r2SCAN meta-GGA gives KBaWN₃(010) surface (Cmce) a surface energy of 0.36 J/m². r²SCAN+rVV10 predicts that Tb₅Ag₂Sb(211) surface (Pna2₁) has a surface energy of 1.27 J/m². r2SCAN meta-GGA gives the (10-10) surface of Mg2Ni3Pt (P63/mmc) a surface energy of 1.76 J/m². r²SCAN+rVV10 gives TlPaO₃(210) surface (Pm3̄m) a surface energy of 1.16 J/m². r²SCAN+rVV10 gives the (12-31) surface of Ba2La3Pd9P7 (P-6) a surface energy of 1.07 J/m². r2SCAN meta-GGA gives La₃BN(010) surface (Pnma) a surface energy of 0.63 J/m². r²SCAN+rVV10 gives AcScS₃(121) surface (Pnma) a surface energy of 0.89 J/m². r2SCAN meta-GGA predicts that Ti₂AuN(001) surface (P4/nmm) has a surface energy of 0.92 J/m². r2SCAN meta-GGA gives Gd₈Si₄O₁₉(100) surface (P2₁) a surface energy of 0.85 J/m². r2SCAN meta-GGA gives TlInS₂(101̄7) surface (R3̄m) a surface energy of 0.27 J/m². r2SCAN meta-GGA predicts that Na₈Ta₉N₁₈(0001) surface (P3̄1m) has a surface energy of 0.65 J/m². r²SCAN+rVV10 predicts that Zn₃GeTe₅(110) surface (P1) has a surface energy of 0.50 J/m². r2SCAN meta-GGA gives the (010) surface of MgMoO4 (P-1) a surface energy of 0.51 J/m². r2SCAN meta-GGA predicts that YRhGeO₅(010) surface (Pbam) (remark: may be polar) has a surface energy of 1.66 J/m². r²SCAN+rVV10 gives RaNbO₃(100) surface (Pm3̄m) a surface energy of 1.40 J/m². r2SCAN meta-GGA gives the (130) surface of Na10LiAl11O22 (Cm) (remark: may be polar) a surface energy of 1.44 J/m².